Formula; Case; Method; Remark; Result
CH3CH2CHC/Ir(211); -; RPBE//rev-vdW-DF2; the same calculation in rev-vdW-DF2 missed its lab check; formation energy w.r.t. CH4(g) + H2(g) 3.52 eV
[CH3][N]1[Si]2[N]([CH3])[C]12[CH3] adsorbed on Ru(10-11); -; optB88-vdW//rev-vdW-DF2; "the same calculation in rev-vdW-DF2 missed its lab check; a bond is so stretched that an adsorbate may be little more than its pieces"; reaction energy of formation from gaseous CH4, NH3, SiH4 and H2 1.14 eV
CH3C(O)CHC(CH2)O adsorbed on Rh(211); -; RPBE//rev-vdW-DF2; the same calculation in rev-vdW-DF2 missed its lab check; formation energy w.r.t. CH4(g) + H2O(g) + H2(g) 6.31 eV
interstitial F in amorphous InGaZnO4; at a site where it rests at charge -1 as a fluoride ion, with F bonded to Ga at 1.93 Å, In at 2.13 Å, Fermi level at the conduction band minimum, against ½F2; DD-PBE0; "a learned potential made the glass; not checked against measurements; one site in one model"; formation energy at charge -1 -3.91 eV